DFT results

formula & space group & method & lightness (L*) & CIELAB a* (+ red, − green) & CIE b* & colour coordinate C* (CIELAB) \\
\hline
tetragonal Er$_2$Mg$_2$Ru & No. 139 & r2SCAN & 81 & 2 & 0.00 & 2 \\